Calculated properties

Calculations on CdZnS2 (P-4m2) with GW (G0W0 from PBE) yield a calculated band gap of 2.20 eV.
Calculations on Ge4SSeTe2 (Pm) (-0.8% biaxial strain in the (001) plane) with GW (G0W0 from PBE) yield a calculated minimum direct band gap of 0.928 eV.
With DFT (PBEsol), we obtain for rhombohedral ordered Ga0.75Al0.25As (R3m, no. 160) (+2% [1-100] uniaxial strain, lateral dimensions fixed) a mean distance to the closest neighbouring atom of 2.462 Å, a min. Ga–1NN distance of 2.457 Å and a maximum first-shell Ga–neighbour separation r_max of 2.483 Å.
With HSE06@PBE, we obtain for a two-dimensional crystal of PdPtSe2S2 (uniaxial strain of +2.25% parallel to the shortest primitive vector) a calculated band gap of 1.96 eV.
Calculations on orthorhombic ordered WSe1.5Te0.5 (Imm2, no. 44) ((010) biaxial strain, ε = -1.2%) with PBE+D3(BJ) yield a hole effective mass (harmonic mean over directions) of 1.392 mₑ, an E_strained − E_unstrained of 4.179 meV/atom and a direction-averaged in-plane stress σ_ip (positive for tension) of -2.644 GPa.
Calculations on orthorhombic LiBiI4 (Imma, no. 74) with HSE06@PBE yield a calculated minimum direct band gap of 2.651 eV.
With DFT (PBE), we obtain for hexagonal La5Pb3 (P63/mcm, no. 193) an average volume per atom of 35.5 Å^3/atom.
Calculations on C15 NaPt2 with DFT (PBEsol) yield a longitudinal sound velocity v_l (polycrystalline) of 4.322 km/s, an aggregate shear-wave velocity V_S of 2.432 km/s and a Debye temperature from elastic wave velocities of 310.7 K.